| crystal | space group | case | functional | result |
|---|---|---|---|---|
| calcium indate | Cmcm | biaxially strained by +1% in the (100) plane | SevenNet-l3i5+D3(BJ) (machine-learned potential) | lowest q = 0 optical phonon frequency ν$_{opt}$ (minus sign if imaginary) 49.38 cm⁻¹ |
| zinc telluride | P6$_4$22 | - | optB86b-vdW | lowest q = 0 optical phonon frequency ν$_{opt}$ (minus sign if imaginary) 48.80 cm⁻¹ |
| ordered NbW$_{0.5}$Mo$_{0.5}$ | Pmmm | - | vdW-DF2 | lowest q = 0 optical phonon frequency ν$_{opt}$ (minus sign if imaginary) 143.0 cm⁻¹ |
| Ga$_3$Al$_2$As$_4$Sb | Cm | - | r²SCAN | lowest q = 0 optical phonon frequency ν$_{opt}$ (minus sign if imaginary) 62.27 cm⁻¹ |
| osmium tetraphosphide | C222$_1$ | - | LDA | lowest q = 0 optical phonon frequency ν$_{opt}$ (minus sign if imaginary) 131.3 cm⁻¹ |
| TiAlC$_2$ | P$\bar{6}$m2 | - | HSE06 | lowest q = 0 optical phonon frequency ν$_{opt}$ (minus sign if imaginary) 208.8 cm⁻¹ |
| PtPbPO$_6$ | P312 | keeping the PtPbAsO$_6$ lattice | MACE-MPA-0 (machine-learned potential) | lowest q = 0 optical phonon frequency ν$_{opt}$ (minus sign if imaginary) 49.58 cm⁻¹ |
| TlRbBi$_2$S$_4$ | C2 | - | PBEsol | lowest q = 0 optical phonon frequency ν$_{opt}$ (minus sign if imaginary) 32.70 cm⁻¹ |
| Ba$_2$CdF$_6$ | P$\bar{3}$m1 | keeping the Ba$_2$MgF$_6$ lattice | r²SCAN | lowest q = 0 optical phonon frequency ν$_{opt}$ (minus sign if imaginary) -90.06 cm⁻¹; ⟨ε$_∞$⟩ 2.677; polarization-averaged long-wavelength refractive index 1.636; birefringence Δn (n$_e$ − n$_o$) 0.010 |
| silicon carbide | I2$_1$2$_1$2$_1$ | 20 GPa | r²SCAN | lowest q = 0 optical phonon frequency ν$_{opt}$ (minus sign if imaginary) 232.8 cm⁻¹ |
| Ti$_4$InAlC$_2$ | P$\bar{6}$m2 | - | PET-MAD-S 1.6 (machine-learned potential) | lowest q = 0 optical phonon frequency ν$_{opt}$ (minus sign if imaginary) 87.05 cm⁻¹ |
| Mg$_3$InGaO$_6$ | R3m | - | r²SCAN | lowest q = 0 optical phonon frequency ν$_{opt}$ (minus sign if imaginary) 64.14 cm⁻¹; ⟨ε$_∞$⟩ 3.327; polarization-averaged long-wavelength refractive index 1.824; birefringence Δn (n$_e$ − n$_o$) -0.053 |
| Zr$_3$InN | Pm$\bar{3}$m | - | PBEsol | lowest q = 0 optical phonon frequency ν$_{opt}$ (minus sign if imaginary) 137.9 cm⁻¹ |
| MnSnAl | P4$_2$/mmc | keeping the MnGaAl lattice | SevenNet-l3i5 (machine-learned potential) | lowest q = 0 optical phonon frequency ν$_{opt}$ (minus sign if imaginary) -46.12 cm⁻¹ |
| Al$_2$Sn$_2$Se$_3$S | Fmm2 | uniaxial strain ∥ [010]: -3% | PBEsol | lowest q = 0 optical phonon frequency ν$_{opt}$ (minus sign if imaginary) 50.84 cm⁻¹ |
| ordered GaTe$_{0.5}$S$_{0.5}$ | R3m | - | PET-OMat-S+D3(BJ) (machine-learned potential) | lowest q = 0 optical phonon frequency ν$_{opt}$ (minus sign if imaginary) 53.79 cm⁻¹ |